| crystal | symmetry | method | result |
|---|---|---|---|
| BaSrO2 | R-3m | DD-r2SCANH with spin-orbit coupling | calculated energy band gap 5.07 eV |
| Ba2AgRuO6 | C2/m | r2SCAN | E_f -1.75 eV/atom |
| KGd₃O₂NBr₃ | #69 | r2SCAN+rVV10 | maximum local magnetic moment 6.83 μ_B; Js 0.00 T; min(E_non-FM) − EFM -8 meV per magnetic atom |
| Cu2NiAlS4 | I-4 | HSE06 | calculated energy band gap 0.16 eV |
| Cu3O4 | C2/m | r2SCAN+U+rVV10 | maximum local magnetic moment 0.38 μ_B; Js 0.16 T; Fermi-level spin polarization magnitude 100 % |
| Zr₃Pt₃Sb₄ | #220 | r2SCAN | net magnetization 0.00 μ_B/atom |
| NaHf₃TaC₃Se₂ | #160 | r2SCAN | net magnetization 0.00 μ_B/atom |
| Ba7CuAl17Se32 | P1 | r2SCAN | E_f -1.40 eV/atom |